Simulation summary

When grain boundary diffusion of Ru along the Σ5 (210)[001] symmetric tilt grain boundary in fcc Rh is calculated with r2SCAN (remark: this method missed its lab check), the migration energy of the Ru–vacancy pair on Rh sites along [1-20] is 1.44 eV, the E_m(Ru_i) along [001], interstitial or interstitialcy is 0.93 eV and the E_m(Ru_i) along [1-20], interstitial or interstitialcy is 1.15 eV.
We ran RPBE on Ru diffusion along the coincidence interface of Rh(111) with N-terminated TiN(111) (matched at 16:13 surface cells, rotated by 13.9°, TiN strained by -0.4% and -0.4%) (remark: the same calculation in r2SCAN missed its lab check; an idealized interface) and found that its migration energy of the Ru–vacancy pair on Rh sites along [-101] is 1.89 eV and its migration energy of the Ru–vacancy pair on Rh sites along [1-21] is 1.89 eV.